formula & space group & case & method & remark & orientationally averaged effective hole mass (harmonic average) [m0] \\
\hline
CdSnO3 & Pnma & +2.25% uniaxial strain along [010] & mBJ & - & 2.424 \\
HfSnSeS3 & - & sheet, -0.8% uniaxial strain in its plane, at right angles to a shortest lattice vector & DFT (PBE) & doubtful: the gap is so narrow that the bands may be inverted & 0.399 \\